Calculated properties

Crystal; Space group; System; Functional; Conductivity effective mass of holes from the HSE06 band structure [m₀]
wurtzite AlP; P6_3mc; carriers: holes; a thermal average over PBEsol's bands (fitted to HSE06's, with spin-orbit coupling); 1.003
tetragonal MgBe3Se4; P-4m2; carriers: holes; a thermal average over PBEsol's bands (fitted to HSE06's, with spin-orbit coupling); 0.947
trigonal AgScSe2; P-3m1; carriers: holes; a thermal average over PBEsol's bands (fitted to HSE06's, with spin-orbit coupling); 0.326
ZnBe3Se4; P-4m2; carriers: holes; a thermal average over PBEsol's bands (fitted to HSE06's, with spin-orbit coupling); 0.625
trigonal MgAl2Si4C6; P-3m1; carriers: holes; a thermal average over PBEsol's bands (fitted to HSE06's); 2.678
hexagonal WMoSe4; P-6m2; carriers: holes; a thermal average over PBEsol's bands (fitted to HSE06's, with spin-orbit coupling); 0.537
InAl2Sb3; Cc; -; a thermal average over PBEsol's bands (fitted to HSE06's, with spin-orbit coupling); 0.375
rhombohedral CdBe5Se6; R3; -; a thermal average over PBEsol's bands (fitted to HSE06's, with spin-orbit coupling); 0.658
wurtzite GaN; P6_3mc; carriers: holes; a thermal average over PBEsol's bands (fitted to HSE06's, with spin-orbit coupling); 1.531
hexagonal WMoS4; P-6m2; carriers: holes; a thermal average over PBEsol's bands (fitted to HSE06's); 0.599
cubic CdZn3Se4; P-43m; -; a thermal average over PBEsol's bands (fitted to HSE06's, with spin-orbit coupling); 0.749
YAuS2; R-3m; carriers: holes; a thermal average over PBEsol's bands (fitted to HSE06's, with spin-orbit coupling); 0.535
hexagonal GeSi; P-6m2; carriers: holes; a thermal average over PBEsol's bands (fitted to HSE06's, with spin-orbit coupling); 0.333
orthorhombic GaSbSe; Pnma; carriers: holes; a thermal average over PBEsol's bands (fitted to HSE06's, with spin-orbit coupling); 0.432